Computed values

Si on Ga's site with added H (charge +2; 2.6 Å into the amorphous InGaZnO4 from the interface; nearest its centre are O at 0.9 Å, H at 1.3 Å and Si at 1.3 Å) in a stack of a-HfO₂/a-InGaZnO₄ stack was studied in PBEsol on HSE06 geometries (remark: atoms' shifts narrowly missed their lab check; one small model of the interface; includes a wider rearrangement of the stack), where its defect-induced ΔEB(Zn 2p) (initial state, one atom 2.8 Å from the defect center, higher of 2 distinct values there) equals 0.65 eV, its initial-state In 3d BE with the defect minus that without it, for one atom 3.2 Å from the defect center equals 0.36 eV, its initial-state O 1s BE with the defect minus that without it, for one atom 3.2 Å from the defect center equals 0.00 eV, its initial-state Ga 2p BE with the defect minus that without it, for one atom 3.5 Å from the defect center equals 0.54 eV, its initial-state O 1s BE with the defect minus that without it, for one atom 3.6 Å from the defect center equals 0.44 eV and its initial-state Ga 2p BE with the defect minus that without it, for one atom 3.8 Å from the defect center equals 0.61 eV.